Task: estimate the DFT (LDA) result for the neutral As vacancy (site 1 of 2) in tetragonal Ca8As5S (I-4) (28-atom supercell, elemental reference states) (remark: doubtful: it includes the strain energy of another functional's geometry).
Answer: E_f 1.82 eV

Q: What does DFT (r2SCAN) give for a neutral Nb-on-W antisite in orthorhombic TaNb2WP4 (Pmm2) (32-atom supercell, elemental reference states)?
A: The E_f is -1.39 eV.

Q: What does hybrid DFT (HSE06) give for the neutral Sc vacancy (site 1 of 3) in monoclinic YSc5S6 (C2/m) (36-atom supercell, elemental reference states) (remark: doubtful: it includes the strain energy of another functional's geometry)?
A: The E_f is 0.62 eV.

Q: What does WC give for the neutral La vacancy (next to 3 N and 3 O) in monoclinic La6CN2O3 (C2/m) (36-atom supercell, elemental reference states) (remark: doubtful: it includes the strain energy of another functional's geometry)?
A: The E_f is 3.56 eV.

Q: What does DFT-PBEsol give for a neutral Hg vacancy (site 2 of 3) in Hg3Zn2SeTe4 (Imm2) (30-atom cell, from the pure elements)?
A: The E_f is 1.57 eV.

Q: What does DFT-PBEsol give for a neutral Fe-on-Ga antisite in tetragonal FeCo5Ga2 (I4/mmm) (32-atom supercell, elemental reference states)?
A: The E_f is 0.42 eV.

Task: estimate the DFT (r2SCAN) result for a neutral P vacancy (site 1 of 4) in GaAl4P4As (Cm) (30-atom cell, from the pure elements).
Answer: E_f 4.84 eV

Q: What does N12 give for the neutral Sr vacancy (14-fold site) in hexagonal Ba2Sr3In5Sn (P-6m2) (33-atom supercell, elemental reference states) (remark: doubtful: it includes the strain energy of another functional's geometry)?
A: The E_f is 1.57 eV.

Q: What does r2SCAN-L give for the neutral Al vacancy (next to 8 Al, 1 Mo and 3 Ta) in monoclinic TaMoCuAl8 (Cm) (33-atom supercell, elemental reference states) (remark: doubtful: it includes the strain energy of another functional's geometry)?
A: The E_f is 2.25 eV.

Task: estimate the DFT-PBEsol result for a neutral Hg-on-Zn antisite (site 2 of 3) in rhombohedral CdHg3Zn3Te7 (R3m) (42-atom supercell, elemental reference states) (remark: doubtful: it includes the strain energy of another functional's geometry).
Answer: E_f 0.43 eV

Task: estimate the DFT (r2SCAN) result for the neutral Mo vacancy (14-fold site) in trigonal Hf5Mo5Ge6 (P321) (32-atom supercell, elemental reference states).
Answer: E_f 0.56 eV

Q: What does hybrid DFT (HSE06) give for a neutral N interstitial in orthorhombic MgTi4N5 (Immm) (50-atom supercell, elemental reference states) (remark: doubtful: it includes the strain energy of another functional's geometry)?
A: The E_f is 4.06 eV.

Task: estimate the DFT (LDA) result for a neutral Sc-on-Sr antisite (site 2 of 2) in Sr3ScIn12 (P4/mmm) (32-atom cell, from the pure elements) (remark: doubtful: it includes the strain energy of another functional's geometry).
Answer: E_f 0.65 eV

Q: What does SCAN+rVV10 give for a neutral Ca-on-Rb antisite in tetragonal Rb2CaMgBi2 (P-4m2) (24-atom supercell, elemental reference states) (remark: doubtful: it includes the strain energy of another functional's geometry)?
A: The E_f is 0.74 eV.

Task: estimate the DFT (r2SCAN) result for a neutral Li interstitial in tetragonal Y4ScP5 (I4/m) (30-atom supercell, elemental reference states).
Answer: E_f 0.39 eV

Task: estimate the DFT (r2SCAN) result for a neutral N interstitial in trigonal Mo3MnGa2C2 (P3m1) (32-atom supercell, elemental reference states).
Answer: E_f 0.45 eV